Calculated properties

| compound | space group | system | theory | remark | substitution energy [eV] |
|---|---|---|---|---|---|
| UNi4Zn | F-43m | Mg at the Zn position (Mg_Zn), 1/4 substitution | LDA+SOC | doubtful: it includes the strain energy of another functional's geometry | 0.17 |
| ordered In0.75Ga0.25Se0.5S0.5 | P3m1 | Zn at the In position (Zn_In) (site 4 of 6), 1/18 substitution | DFT-LDA | doubtful: it includes the strain energy of another functional's geometry | 0.58 |
| ordered Cd0.25Hg0.25Zn0.5Se | Pmm2 | In at the Hg position (In_Hg), 1/4 substitution | HSE06 hybrid DFT | doubtful: it includes the strain energy of another functional's geometry | 0.34 |
| Sn3PtS4Se4 | P3m1 | Ga at the Sn position (Ga_Sn) (site 1 of 3), 1/9 substitution | rVV10 | - | 0.23 |
| TiVMo6 | P4/mmm | W at the vanadium position (W_V), 1/4 substitution | HSE06 hybrid DFT | doubtful: it includes the strain energy of another functional's geometry | 0.17 |
| SiO2 | P-1 | Be at the Si position (Be_Si) (site 1 of 2), 1/12 substitution | MS0 | doubtful: it includes the strain energy of another functional's geometry | 5.53 |
| Nb2Cr3Co | R-3m | Cu at the Co position (Cu_Co), 1/4 substitution | r2SCAN+rVV10 | doubtful: a missing or small moment may come from starting with too little spin, or none | 0.18 |
| CsLiCdTe2 | I-4m2 | Rb substituting for Cs, 1 in 9 | HSE06 hybrid DFT | - | 0.18 |
| 6H-BaRuO3 | - | Ti at the Ru position (Ti_Ru) (site 2 of 2), 1/6 substitution | HSE06 hybrid DFT | doubtful: the cells may be in different spin or electronic states, so their differences needn't come from the stated change | -9.79 |
| PdRhSe3 | R-3 | Sc at the Rh position (Sc_Rh), 1/6 substitution | DFT (PBEsol) | - | -2.26 |
| ZrTiPd | P4/nmm | Sc at the Zr position (Sc_Zr), 1/8 substitution | DFT (PBEsol) | - | -0.08 |
| α-Zn3V2O8 | - | Au at the Zn position (Au_Zn) (site 2 of 2), 1/6 substitution | r2SCAN meta-GGA | - | 4.78 |
| La4Ge3 | I-43d | Bi substituting for Ge, 1 in 12 | SCAN | doubtful: it includes the strain energy of another functional's geometry | -0.29 |
| FeCo2Ni2 | I4mm | Au at the Co position (Au_Co) (next to 8 Co and 4 Fe), 1/18 substitution | r2SCAN+rVV10 | doubtful: it includes the strain energy of another functional's geometry | 0.85 |
| D022 TiAl3 | I4/mmm | Ru substituting for Al (site 2 of 2), 1 in 27 | HSE06 hybrid DFT | - | 0.19 |
| β-Mn-type Mo3Al2C | - | Si at the Al position (Si_Al), 1/8 substitution | DFT (PBEsol) | - | -0.12 |
| RhZn7 | Fm-3m | Ir at the Rh position (Ir_Rh), 1/4 substitution | r2SCAN meta-GGA | - | 0.51 |
| ordered Hf0.5Zr0.5Cr2 | F-43m | vanadium at the Cr position, 1/16 substitution | HSE06 hybrid DFT | - | -1.10 |
| Pt5GaP | P4/mmm | Pb substituting for Ga, 1 in 4 | DFT (PBEsol) | - | 1.84 |
| ordered Mg0.125Cd0.875O | P3m1 | Zn at the Cd position (Zn_Cd) (site 2 of 3), 1/21 substitution | r2SCAN meta-GGA | - | -0.71 |
| Ta3Ru | Fm-3m | Fe substituting for Ru, 1 in 8 | r2SCAN+rVV10 | - | 1.57 |
| Sn3GeSi10 | Cm | Ga at the Si position (Ga_Si) (site 9 of 10), 1/50 substitution | SevenNet-0 (machine-learned potential) | - | 0.08 |
| NbSiSb | P4/nmm | Ga at the Sb position (Ga_Sb), 1/8 substitution | r2SCAN meta-GGA | - | 0.12 |
| Sc4RhPdGa2 | R-3m | Y substituting for Sc (next to 4 Ga, 3 Pd and 1 Rh), 1 in 16 | r2SCAN+SOC | doubtful: it includes the strain energy of another functional's geometry | 0.24 |